Calculated properties

polar Pca2₁ Hf0.5Zr0.5O2 containing Pr on 6.25% of cation sites together with compensating O-site vacancies on 1.56% of O sites, stress-free, one quasi-random Hf15Zr15Pr2O63 cell, single domain, axis 1 the long one and 3 along the polarization as counted from fluorite
functional: HSE
remark: not checked against measurements
piezo coefficient d33: -1.9 pm/V
piezo coefficient d31: -4.1 pm/V
piezo coefficient d32: -2.3 pm/V
piezo coefficient d15: -5.0 pm/V
piezo coefficient d24: 6.2 pm/V
d33,f with in-plane substrate clamping, along c: -3.72 pm/V

Si,Sn-codoped polar orthorhombic ZrO2 (Pca2₁) with 3.12% Si and 3.12% Sn on the cation sites, stress-free, one quasi-random Zr30SiSnO64 cell, single domain, axis 1 the long one and 3 along the polarization as counted from fluorite
functional: GGA-PBEsol
remark: not checked against measurements
piezo coefficient d33: -3.1 pm/V
piezo coefficient d31: -5.9 pm/V
piezo coefficient d32: -3.3 pm/V
piezo coefficient d15: -6.6 pm/V
piezo coefficient d24: 16.9 pm/V
d33,f with in-plane substrate clamping, along c: -5.47 pm/V